First-principles data

| compound | symmetry | case | method | remark | result |
|---|---|---|---|---|---|
| rock-salt TiN | - | hafnium incorporated on the titanium sublattice, 1 in 16 | optB88-vdW | - | electronic DOS in a window of about ±0.4 eV centered on the Fermi energy 0.413 states/eV per atom |
| RuCuAl<sub>4</sub> | No. 97 | - | PET-OMat-S (machine-learned potential) | doubtful: the cell is unstable against strain in DFT | elastic modulus C<sub>44</sub> 42.36 GPa |